Computed values

r2SCAN+rVV10 predicts that GaEt3 adsorbed on bare Ni(111) (coverage 1.20 per nm², intact) (remark: at best metastable, as a reacted form is lower in r2SCAN+rVV10) has a shortest bond length between an Ga atom of the adsorbate and an Ni atom of the surface of 2.44 Å, a shortest bond length between an C atom of the adsorbate and an Ni atom of the surface of 2.32 Å, a maximum adsorption-induced Ga–C bond length change of 0.132 Å and a maximum adsorption-induced C–H bond length change of 0.024 Å.